Ca2PtRhSi2 in P2_1/m; r²SCAN; D(E) averaged from about 0.4 eV below to about 0.4 eV above EF: 0.514 states/eV per atom
Fr2PtTe2 in Immm, neutral Fr-site vacancy, 35-atom cell; r²SCAN; average outward displacement of the defect's nearest neighbors: -0.048 Å; largest host-atom relaxation distance: 0.554 Å
MgSnF6 in R-3; PET-MAD-S 1.6+D3(BJ) (machine-learned potential) (remark: doubtful: it relaxed to a cell whose proportions differ from the given one's by over 8%); volume: 12.8 Å3/atom
La2IrPd in Amm2, (010) surface, 5.9 Å film; r²SCAN; surface formation energy: 1.23 J m-2
orthorhombic SrIrO3(001) surface, 8.3 Å film; PBEsol; surface formation energy: 1.26 J m-2
GeGa2O4 in Ama2, N substituting for O (site 1 of 3), 1 in 24; SevenNet-0 (machine-learned potential); energy of substitution: 3.45 eV
TaPdNiTe3, neutral Ta-site vacancy in a sheet, 36-atom cell; PBEsol; height difference Δz between the highest and lowest atoms: 4.123 Å; average outward displacement of the defect's nearest neighbors: -0.048 Å; largest host-atom relaxation distance: 0.614 Å
Hf6VAs2(10-10) surface in P-62m, 6.4 Å film; r²SCAN+SOC (remark: doubtful: it includes the strain energy of another functional's geometry); surface formation energy: 1.64 J m-2